Simulation summary

Compound  Symmetry  System  Theory  Valence band maximum below the vacuum level [eV]
MgZnTe2  Pna21  (010) surface, 17.7 Å film  DFT (PBEsol)  5.52